With optB88-vdW//rev-vdW-DF2, we obtain for NO/Mo(110) (1.12 nm² cell) (remark: lies above a mixture of thinner and denser layers in rev-vdW-DF2) a mean adsorption energy per adsorbate (negative if bound) (16.0 per nm²) of -2.29 eV.
Calculations on the NO adsorbate layer on the Si termination of hexagonal MoSi₂(101̄1) (1.07 nm² cell) with optB88-vdW//rev-vdW-DF2 (remark: not checked against measurements; the surface itself rearranges) yield a mean adsorption energy per adsorbate (negative if bound) (8.4 per nm²) of -1.92 eV.
With r²SCAN+rVV10//rev-vdW-DF2, we obtain for tungsten (110) substrate carrying an adsorbed layer of atomic zinc (1.14 nm² cell) (remark: not checked against measurements; at best metastable in rev-vdW-DF2; lies above a mixture of thinner and denser layers in rev-vdW-DF2) a mean adsorption energy per adsorbate (negative if bound) (14.9 per nm²) of -2.28 eV.
Calculations on an adlayer of AlCl on Ru(0001) (1.02 nm² cell) with RPBE//rev-vdW-DF2 (remark: not checked against measurements; at best metastable in rev-vdW-DF2; lies above a mixture of thinner and denser layers in rev-vdW-DF2) yield a mean adsorption energy per adsorbate (negative if bound) (10.8 per nm²) of -2.22 eV.
With r²SCAN+rVV10//rev-vdW-DF2, we obtain for Al₃Sc(111) slab with Al/Sc termination and a CH₃ adsorbate layer (1.16 nm² cell) (remark: not checked against measurements; at best metastable in rev-vdW-DF2; a forced packing, past saturation) a mean adsorption energy per adsorbate (negative if bound) (11.2 per nm²) of -1.48 eV.
With r²SCAN+rVV10//rev-vdW-DF2, we obtain for AlCl/Co(0001) (0.85 nm² cell) (remark: not checked against measurements; a forced packing, past saturation; its magnetic state may differ from rev-vdW-DF2's; the program warned about an electronic state) a mean adsorption energy per adsorbate (negative if bound) (11.8 per nm²) of -2.58 eV.
With optB88-vdW//rev-vdW-DF2, we obtain for an adlayer of PF₃ on the Si termination of CoSi₂(111) (1.12 nm² cell) (remark: not checked against measurements; at best metastable in rev-vdW-DF2) a mean adsorption energy per adsorbate (negative if bound) (5.4 per nm²) of -0.49 eV.
With r²SCAN+rVV10//rev-vdW-DF2, we obtain for CH₃/Rh(111) (1.01 nm² cell) (remark: a forced packing, past saturation; the slab's lower magnetic state isn't used) a mean adsorption energy per adsorbate (negative if bound) (10.9 per nm²) of -1.54 eV and a mean adsorption energy per adsorbate (negative if bound) (11.9 per nm²) of -1.35 eV.